RhSi (Pnma), interstitial B, most stable site, B next to 4 Si and 5 Rh / r2SCAN meta-GGA / minimum B-Si distance 2.13 angstrom / minimum B-Rh distance 2.15 angstrom / distance from B to the nearest ideal Si lattice site 2.01 angstrom